Calculated properties

cubic yttria, chlorine replacing oxygen, charge 0, spin 1/2, about C1 symmetry, nucleus: Y with 6 O at 2.27 to 2.34 Å, 3.62 Å from the atom with the most spin; r²SCAN on HSE06 geometries (remark: hardly checked against measurements for such a metal; the orbital term is left out, and may be large; the isotropic part lacks core polarization); ⁸⁹Y Fermi contact coupling a_iso: -20.6 MHz; ⁸⁹Y dipolar hyperfine coupling constant T (A∥ = A_iso + 2T): -1.33 MHz